Within PBEsol, rhombohedral NaScTe2 [#166] is found to have a bulk modulus of 35 GPa.
rhombohedral LaCdPO [#166] was studied in SevenNet-0 (machine-learned potential), where its bulk modulus equals 74 GPa.
tetragonal Ni5PbGe [#123] (on the lattice of Pt5PbGe) was studied in MACE-MPA-0 (machine-learned potential), where its bulk modulus equals 32 GPa.
Within MACE-MPA-0 (machine-learned potential), FeCo4Si [C2/m] is found to have a bulk modulus of 205 GPa.
Within HSE06, rhombohedral Lu2C [#166] (on the lattice of Y2C) is found to have a bulk modulus of 52 GPa.
trigonal Ru2Pt7 [#162] was studied in PBEsol, where its bulk modulus equals 300 GPa.
rhombohedral SrIn2SnO6 [#148] was studied in r2SCAN, where its bulk modulus equals 97 GPa.
tetragonal Ta2CrCu [#123] was studied in PET-OMat-S (machine-learned potential), where its bulk modulus equals 198 GPa.
rhombohedral AlB6P7 [#146] was studied in PET-OMat-S (machine-learned potential), where its bulk modulus equals 134 GPa.
hexagonal YGaCO [#186] was studied in SevenNet-l3i5 (machine-learned potential), where its bulk modulus equals 155 GPa.
Within SevenNet-l3i5 (machine-learned potential), monoclinic La2YAg3O6 [#12] is found to have a bulk modulus of 98 GPa.
Within rVV10, triclinic C16H11BrO [#1] is found to have a bulk modulus of 13 GPa.
hexagonal CoPdS2 [#187] was studied in r2SCAN, where its bulk modulus equals 121 GPa.
Within SevenNet-0 (machine-learned potential), orthorhombic W8Al [#71] is found to have a bulk modulus of 287 GPa.
Within PET-OMat-S (machine-learned potential), TaPdNi2 [P4/mmm] is found to have a bulk modulus of 199 GPa.
Within SevenNet-0 (machine-learned potential), trigonal MgTlO6Br [#149] (on the lattice of MgTlO6I) is found to have a bulk modulus of 93 GPa.
Within PET-MAD-S 1.6 (machine-learned potential), tetragonal NaLiRaSnTe4 [#82] is found to have a bulk modulus of 22 GPa.
Within HSE06, orthorhombic TiWCo5Pt [#25] is found to have a bulk modulus of 278 GPa.
Within PBEsol, monoclinic KHgTe [#12] is found to have a bulk modulus of 21 GPa.
tetragonal CsLiHgTe2 [#119] was studied in r2SCAN, where its bulk modulus equals 20 GPa.
rhombohedral K2Pb2AsP [#160] was studied in SevenNet-l3i5 (machine-learned potential), where its bulk modulus equals 19 GPa.
PdPtNiGa [P4/nmm] was studied in MACE-MPA-0 (machine-learned potential), where its bulk modulus equals 182 GPa.
Within HSE06, hexagonal MgZrPd [#189] is found to have a bulk modulus of 108 GPa.
RhCo6Al [P-6m2] was studied in PET-OMat-S (machine-learned potential), where its bulk modulus equals 106 GPa.